First-principles data

| formula | system | functional | remark | internuclear distance of the carbon-hydrogen bond [angstrom] | vertical distance above the highest heavy atom of the adsorbate-free surface [angstrom] |
|---|---|---|---|---|---|
| amorphous SiO₂ with 4.1 OH groups/nm² | C atom (in C4H8O; bonded to 2 H and 2 C; C-C 1.52 Å) of reacted butanal (inserted into a surface Si-O bond), areal coverage of 0.69 per square nanometer | r²SCAN+rVV10 | one small patch, and a learned potential made the glass; the surface is metastable, as it has a lower form; other products may be lower | 1.09 | 0.7 |